Simulation summary

We ran rev-vdW-DF2 on the formation of SiI* and an adsorbed iodine atom from SiI2* on silicon-terminated C49-type TiSi2(021) (Miller indices for a < c < b) (remark: this method missed its lab check; an adsorbate has partly split; the saddle has no imaginary mode on a rigid slab) and found that its activation energy (Ea) relative to the adsorbed reactant state is 0.00 eV.
We ran optB88-vdW//rev-vdW-DF2 on CH3CNC(CH3)NC(CH2)CH2 adsorbed on Ni-terminated δ-Ni2Si(100) (axes b < a < c) (remark: the same calculation in rev-vdW-DF2 missed its lab check) and found that its formation energy E_f with respect to gaseous CH4, NH3 and H2 is 7.06 eV.
We ran ωB97X-D3(BJ) on gaseous GeCl3(NiPr2)⁻ (doublet, anion of: trichloro(diisopropylamino)germane) and found that its shortest Ge–Cl bond length (central atom to ligand) is 2.232 Å, its max. central atom-ligand distance d(Ge-Cl) is 2.398 Å, its Ge–N interatomic distance is 1.852 Å, its narrowest Cl–Ge–Cl angle is 97 degrees, its max. bond angle Cl-Ge-Cl is 148 degrees and its smallest ∠(Cl–Ge–N) is 101 degrees.
When Cu solute atom at the Σ3 (112) symmetric tilt grain boundary about [1-10] in fcc Ir (replacing iridium 1.4 Å from the grain-boundary plane, one solute atom for every 0.72 nm²) is calculated with r2SCAN (remark: this method missed its lab check), the ΔE_seg (bulk Ir substitutional reference, negative = exothermic segregation) is -0.10 eV.